Rb₂Ag₂TiSe₄ in C222, no. 21 / r²SCAN+rVV10 / V_zz at the Rb nucleus -2.28 ×10²¹ V/m² / Rb-site field-gradient asymmetry parameter 0.81 / magnitude of the Rb quadrupole coupling constant 7.36 MHz / highest-frequency Rb NQR line 4.06 MHz / V_zz at the Ti nucleus -1.28 ×10²¹ V/m² / Ti-site field-gradient asymmetry parameter 0.09
K₂Cd(TeO₃)₂ in R3̄m, no. 166 / r2SCAN / V_zz at the Te nucleus -38.9 ×10²¹ V/m² / Te-site field-gradient asymmetry parameter 0.00 / V_zz at the O nucleus 9.90 ×10²¹ V/m² / O-site field-gradient asymmetry parameter 0.16 / magnitude of the O quadrupole coupling constant 6.13 MHz / highest-frequency O NQR line 1.83 MHz
6R-PbI₂ in R3̄m, no. 166 / r²SCAN+rVV10 / V_zz at the Pb nucleus 1.33 ×10²¹ V/m² / Pb-site field-gradient asymmetry parameter 0.00 / V_zz at the I nucleus 1.35 ×10²¹ V/m² / I-site field-gradient asymmetry parameter 0.00 / magnitude of the I quadrupole coupling constant 22.4 MHz / highest-frequency I NQR line 6.72 MHz
Sr4CuAgN2 in Amm2 / r2SCAN / V_zz at the Cu nucleus -2.95 ×10²¹ V/m² / Cu-site field-gradient asymmetry parameter 0.48 / magnitude of the Cu quadrupole coupling constant 15.7 MHz / highest-frequency Cu NQR line 8.14 MHz / V_zz at the Ag nucleus -6.27 ×10²¹ V/m² / Ag-site field-gradient asymmetry parameter 0.75
Rb2ZrTe3O12 in R-3m / r2SCAN / V_zz at the Rb nucleus -0.62 ×10²¹ V/m² / Rb-site field-gradient asymmetry parameter 0.00 / magnitude of the Rb quadrupole coupling constant 2.02 MHz / highest-frequency Rb NQR line 1.01 MHz / V_zz at the Zr nucleus -4.89 ×10²¹ V/m² / Zr-site field-gradient asymmetry parameter 0.00
KRhSeS in R3m / r2SCAN / V_zz at the K nucleus -3.34 ×10²¹ V/m² / K-site field-gradient asymmetry parameter 0.00 / magnitude of the K quadrupole coupling constant 4.87 MHz / highest-frequency K NQR line 2.44 MHz / V_zz at the Rh nucleus 2.22 ×10²¹ V/m² / Rh-site field-gradient asymmetry parameter 0.00
Y2MgCBi in P4/mmm / r2SCAN / V_zz at the C nucleus 1.86 ×10²¹ V/m² / C-site field-gradient asymmetry parameter 0.00 / V_zz at the Bi nucleus -23.6 ×10²¹ V/m² / Bi-site field-gradient asymmetry parameter 0.00 / magnitude of the Bi quadrupole coupling constant 241 MHz / highest-frequency Bi NQR line 40.1 MHz
FrAgGeF₆ in P312, no. 149 / r2SCAN / V_zz at the Fr nucleus -14.4 ×10²¹ V/m² / Fr-site field-gradient asymmetry parameter 0.00 / V_zz at the Ag nucleus 6.59 ×10²¹ V/m² / Ag-site field-gradient asymmetry parameter 0.00 / V_zz at the Ge nucleus 0.076 ×10²¹ V/m² / Ge-site field-gradient asymmetry parameter 0.00